Computed values

LaRh4B [P6/mmm] / r²SCAN / permittivity at 633 nm (ε1): -2.7 / permittivity at 633 nm (ε2): 28
WMoTe2Se2 [P3m1] / r2SCAN+rVV10 shifted to the HSE06 gap / refractive index at long wavelengths: 3.78 / electronic permittivity: 14.3 / refractive index at 589 nm: 4.31 / birefringence at long wavelengths: 0.791 / birefringence at 589 nm: 0.863 / onset of direct absorption at 1 per μm: 1.49 eV
Ag4PuF10 [I4/m] / r2SCAN+U / computed whole band gap of the insulating spin: 3.16 eV
Li3CrV4O8 [C2/m] / r2SCAN+U / electron density of states mass: 1.3 m_e / effective density of conduction states at 300 K: 3.8e+19 per cm³ / distance to the next conduction band of its spin: 1.60 eV / distance to the conduction bottom of the other spin: 0.02 eV / hole mass: 1.1 m_e / hole density of states mass: 2.1 m_e